First-principles data

Q: What does GFN1-xTB (tight binding) give for ordered W₀.₅Mo₀.₅S₁.₇₅Se₀.₂₅ [P3m1] ((0001) biaxial strain, ε = -1%)?
A: The m_h* (harmonic average over directions) is 0.847 m0, the energy relative to the unstrained structure is 2.306 meV per atom and the average in-plane stress (tensile positive) is -2.155 GPa.